First-principles data

Compound, Case, Theory, Remark, ¹⁷O QCC (C_Q) [MHz], EFG asymmetry parameter η
InGaZnO4 in a low-density amorphous state at 5.53 g/cm³, "O atom (bonded to 1 Ga and 2 Zn; to 1 Ga and 3 Zn without the defect; 3.54 Å from the defect) at an O vacancy (charge +2; the missing O was bonded to 1 Ga and 3 Zn; nearest metals Ga at 2.3 Å, Zn at 2.6 Å, Zn at 3.1 Å, Zn at 3.5 Å and Ga at 3.6 Å)", r2SCAN meta-GGA, such values missed their lab check; a learned potential made the glass, -3.28, 0.81